Pd2HfCa (P4/mmm) / r²SCAN / EFG V_zz (Ca): -2.98 ×10²¹ V/m² / Ca quadrupolar asymmetry parameter η_Q: 0.00 / Ca quadrupolar coupling magnitude: 2.94 MHz / maximum calcium nuclear quadrupole resonance (NQR) frequency: 0.629 MHz / EFG V_zz (Hf): 10.9 ×10²¹ V/m² / Hf quadrupolar asymmetry parameter η_Q: 0.00